{"formula": "InScY6N8", "sg": "C2/m, #12", "case": "+3% [100] uniaxial strain", "xc": "r²SCAN", "first-shell Y bond distance (max.) [Å]": 2.474, "average strain perpendicular to the loading direction [%]": -0.537}
{"formula": "M-NbYO4", "case": "+1.5% [001] uniaxial strain", "xc": "PBEsol", "first-shell Y bond distance (max.) [Å]": 2.384, "average strain perpendicular to the loading direction [%]": -0.433}
{"formula": "NbTaY2O8", "sg": "C2, #5", "case": "+2.4% isotropic strain within the (010) plane", "xc": "PBEsol", "first-shell Y bond distance (max.) [Å]": 2.425, "strain along the (010) plane normal [%]": -1.711}